formula  symmetry  system  theory  remark  result
amorphous GaZnO_x (Ga/Zn = 5/1)  -  O atom (neighbours Ga at 1.81 Å (which has 5 O), Ga at 1.83 Å (5 O), Zn at 1.99 Å (4 O); 3.27 Å from the defect) at an O vacancy holding one H (charge -1; as H on metal; the missing O was bonded to 2 Ga and 2 Zn; nearest metals Zn at 1.6 Å, Ga at 1.8 Å, Ga at 2.1 Å, Zn at 2.2 Å and Ga at 3.2 Å)  LAK on r2SCAN geometries  such values missed their lab check; a learned potential made the glass; metals trap two of the electrons  NQCC C_Q for ¹⁷O 4.36 MHz; EFG tensor asymmetry 0.56
orthorhombic ZrSi₂  Cmcm  unsupported Ø 0.59 nm nanowire with [001] axial orientation, made, 6 atoms per unit cell, composition Zr₂Si₄  DFT-r2SCAN  magnetic here, unlike the bulk, perhaps spuriously  N(EF) 0.363 states/(eV atom)
a-InGaZnO (In:Ga:Zn = 4:1:1)  -  O atom (neighbours Ga at 1.91 Å (which has 3 O), Zn at 2.06 Å (4 O), In at 2.11 Å (5 O), In at 2.34 Å (6 O); 3.21 Å from the defect) at interstitial H (charge -1; as H on metal; nearest metals Ga at 1.6 Å, Zn at 1.8 Å, In at 2.5 Å, Zn at 2.7 Å and Ga at 3.1 Å)  r2SCAN ΔSCF  not checked against measurements; a learned potential made the glass; usually not the lowest form at this charge; includes a lasting rearrangement of the glass; without the cell's charged background, about 0.2 eV higher per unit of positive charge  O 1s core-level binding energy shift relative to the O average in the defect-free film 0.35 eV
a-InGaZnO (In:Ga:Zn = 1:3:6)  -  O atom (neighbours Ga at 1.85 Å (which has 4 O), Zn at 1.97 Å (3 O), Zn at 2.04 Å (5 O), Zn at 2.21 Å (4 O); 2.92 Å from the defect) at an O vacancy (charge 0; the missing O was bonded to 1 Ga and 3 Zn; nearest metals Ga at 1.6 Å, Zn at 1.6 Å, Zn at 2.1 Å, Zn at 2.4 Å and Ga at 3.4 Å), spectrum broadened by 1 eV, photon energies calibrated using the experimental ZnO peak  LAK with a full core hole on r2SCAN geometries  not checked against measurements; a learned potential made the glass  O K-edge XAS peak cross-section (1st of 4 peaks) 0.89 Mb; O K-edge absorption cross section at the 2nd of 4 peaks 0.78 Mb; O K-edge XAS peak height (absolute cross section, 3rd of 4 peaks) 0.54 Mb; O K-edge XAS peak cross-section (peak 4 of 4) 0.43 Mb
interstitial O near the a-HfO₂/a-SiO₂ interface  -  1.3 Å deep in a-HfO₂ from interface 1, 3 Hf bonded in charge state +1, 1 Hf + 1 Si bonded in charge state -2  DFT-HSE06  one site in one model; the defect moves or rebonds away from this site  M_tot (spin) for charge state 0 0.00 μ_B; shortest bond length of the O atom, to Hf, charge state 0 2.028 Å; IAO atomic charge of O for the defect in charge state 0 -0.77 e
stibnite Sb₂S₃  -  point defect Mo_{Sb}, 4c Wyckoff site, 5 S neighbors, mean distance 2.70 Å  DFT-HSE06  -  dNN(Mo–S) at q = 0 2.43 Å; displacement of Mo from the lattice site in charge state 0 0.28 Å; dNN(Mo–S) at q = -2 2.44 Å; displacement of Mo from the lattice site in charge state -2 0.27 Å
4H-SiC  P63mc  Si on C's site next to vanadium (V, which isn't a vacancy) on Si's site, 4H polytype, charge +3, Cs symmetry, local vibrational mode: the highest of 4, mainly a stretch of C-Si  DFT-r2SCAN  may lie within the host's longitudinal optical band  change in harmonic wavenumber when the defect's silicon-28 atom is replaced by silicon-30 -7.5 cm^-1; ¹²C→¹³C isotope shift of the harmonic frequency for one C atom 1.76 Å from the defect's Si -21.8 cm^-1
Pca2₁ ZrO₂ with Sc on 6.25% and W on 3.12% of the cation sites  -  stress-free, Zr₂₉Sc₂WO₆₄ SQS supercell, one configuration  DFT-PBEsol  not checked against measurements  lattice constant a 5.251 Å; b-axis lattice parameter 5.039 Å; c lattice parameter 5.064 Å